Within SevenNet-l3i5 (machine-learned potential), Pt3Zn2Sb (P-3m1, No. 164) is found to have an elastic stiffness constant C11 of 193.1 GPa, an elastic stiffness constant C12 of 144.0 GPa, an elastic stiffness constant C13 of 117.3 GPa, an elastic stiffness constant C33 of 120.8 GPa and an elastic stiffness constant C44 of 8.14 GPa.
NaMg4PAs2 (P4/mmm) was studied in GGA-PBEsol (remark: doubtful: the cell is unstable against strain in DFT), where its elastic stiffness constant C11 equals 88.33 GPa, its elastic stiffness constant C12 equals 15.19 GPa, its elastic stiffness constant C13 equals 8.54 GPa, its elastic stiffness constant C33 equals 51.57 GPa and its elastic stiffness constant C44 equals -14.19 GPa.